Simulation summary

crystal & symmetry & case & method & result \\
\hline
NaLi$_{2}$Ac$_{3}$Sb$_{3}$H$_{3}$ & #146 & - & MACE-MPA-0 (machine-learned potential) & enthalpy of formation -0.84 eV per atom \\
Cu$_{2}$HgSnSe$_{2}$Te$_{2}$ & #42 & +0.5% uniaxial strain along [010] & r²SCAN & softest optical mode frequency at q = 0 (negative if unstable) 31.31 1/cm \\